Simulation summary

Crystal, Symmetry, Functional, Remark, Density of states N(E) averaged over approximately EF ± 0.2 eV [states/eV per atom]
La2TiBiO6, P4/mmm, LDA, doubtful, 0.542